First-principles data

| crystal | method | separation between the metal and substrate slabs [Å] |
|---|---|---|
| Ir(111) coating on Hf-terminated SrHfO$_3$(101) | r²SCAN+rVV10 | 2.16 |
| Ni(001) coating on baddeleyite-structured ZrO$_2$(001) | r²SCAN+rVV10 | 1.48 |